Calculated properties

r²SCAN molecular dynamics gives the recoil ejection of Br from the surface of initially clean Mo(110) surface with Br at a coverage of 10.7 × 10¹⁴ cm⁻² (T = 0 K, cell area A = 0.84 nm², E_recoil = 2.502 eV, outward and ⊥ surface, outermost Br bound to 1 surface Mo, single trajectory) (remark: the fragment may still share charge with the slab where its flight was stopped) a force pulling the Br back (at 23.08 fs) of 0.74 eV/Å, a force pulling the Br back (at 43.15 fs) of 0.81 eV/Å, a force pulling the Br back (at 69.83 fs) of 0.72 eV/Å, a force pulling the Br back (at 100.22 fs) of 0.54 eV/Å, a force pulling the Br back (at 128.87 fs) of 0.47 eV/Å and a force pulling the Br back (at 164.87 fs) of 0.30 eV/Å.
r²SCAN molecular dynamics gives the recoil ejection of Br from the surface of hydroxylated monoclinic HfO2(001), with 7.6 bridging OH per nm², then modified (OH replaced by Br: 0.9 per nm²) (kick along the outward normal to the Br atom, which has 1 Br-Hf bond to the surface and is outermost, 1.06 nm² cell at 0 K, one trajectory after a recoil of 5.766 eV) a force pulling the Br back (at 14.8 fs) of 1.24 eV/Å, a force pulling the Br back (at 28.3 fs) of 1.29 eV/Å, a force pulling the Br back (at 43.3 fs) of 1.13 eV/Å, a force pulling the Br back (at 59.8 fs) of 0.95 eV/Å and a force pulling the Br back (at 77.8 fs) of 0.80 eV/Å.